Simulation summary

Compound; System; Method; Remark; log₁₀(k_−1/s⁻¹), reverse step, per site with θ = 1 for each reacting adsorbate, T = 300 °C
the reaction NH3* + F* → NH2* + HF* on Mo(110) precovered with 7.1 F per nm²; 1.12 nm² cell; harmonic transition-state theory on rev-vdW-DF2; "this method missed its lab check on clean surfaces' barriers; the layer rearranges into a higher form than its reference, and a lower one may exist; an adsorbed state may be short-lived"; 12.3